Calculated properties

cubic indium [P4_132], (001) surface plane, thickness t = 4.0 Å by HSE → near-Fermi-level density of states (DOS, window half-width ≈ 0.2 eV) 0.283 states/eV per atom